H-adsorbed NiAl(110) (θ = 1.1 H/nm², initially adsorbate-free surface), 0.92 nm² cell by RPBE//r²SCAN+rVV10 (remark: r2SCAN+rVV10 missed its lab check on level shifts) -> work function Φ 4.57 eV, change in work function from the unmodified surface -0.05 eV
CH3C(ads) on W(110), 1.14 nm² cell by rev-vdW-DF2 -> work function at an adsorbate density of 7.0 nm⁻² 3.92 eV, mean Bader partial charge summed over each adsorbate, at 7.0 adsorbates per square nanometer -0.93 e, work function at an adsorbate density of 8.8 nm⁻² 3.98 eV, mean Bader partial charge summed over each adsorbate, at 8.8 adsorbates per square nanometer -0.89 e, work function at an adsorbate density of 9.7 nm⁻² 3.91 eV, mean Bader partial charge summed over each adsorbate, at 9.7 adsorbates per square nanometer -0.88 e
Mo (space group Im-3m), freestanding 2.37 nm thick membrane with (100) surface orientation, made, 15 atomic layers by DFT (r2SCAN) (remark: this method missed its lab check on elements' work functions) -> work function Φ 3.78 eV
Ru (space group P6_3/mmc), freestanding 1.07 nm thick membrane with (0001) surface orientation, made, 5 atomic layers, with 7.9 F atoms/nm² adsorbed in an ordered layer on the top face by DFT (r2SCAN) (remark: this method missed its lab check on elements' work functions) -> average work function of the top and bottom surfaces 5.66 eV
CH2CHCHCH2(ads) on Ir(111), 1.03 nm² cell by rev-vdW-DF2 -> work function at an adsorbate density of 3.9 nm⁻² 4.37 eV, mean Bader partial charge summed over each adsorbate, at 3.9 adsorbates per square nanometer -0.35 e
Rh (space group Fm-3m), isolated [100] nanowire with a diameter of 1.21 nm, made, 32 atoms per repeat by PBEsol on rescaled r²SCAN geometries (remark: this method missed its lab check on elements' work functions) -> work function Φ 4.66 eV
Cu(110) + 1.4 F/nm² (adsorbed on the bare surface), 0.72 nm² cell by RPBE//r²SCAN+rVV10 (remark: r2SCAN+rVV10 missed its lab check on level shifts) -> work function Φ 4.79 eV, change in work function from the unmodified surface 0.49 eV